1. Pca2_1 Hf₀.₅Zr₀.₅O₂ (001) slab in vacuum (6 cation layers), polar axis c, Hf and Zr in alternating planes, 1×2 cell, with 2 OH⁻ on the positive face and 2 H⁺ on the negative face, doped with 2 Sm for Hf and 1 O vacancy per 53 Å² cell, dopants in the outermost cation layer at the positive face: r2SCAN on r2SCAN+rVV10 geometries (remark: the same calculation in r2SCAN+rVV10 missed its lab check; includes a lasting rearrangement of the host; the doped film is only metastable with the dopants in the middle; includes a rearrangement of a face with the dopants in the middle) dopant segregation energy referenced to the mid-film site, negative when segregation is favored -0.450 eV per Sm